Simulation summary

Compound, Space group, Theory, Remark, Atomic volume [Å^3/atom]
SrGeCl6, R-3m, SOGGA, doubtful: it relaxed to a cell whose proportions differ from the given one's by over 8%, 29.8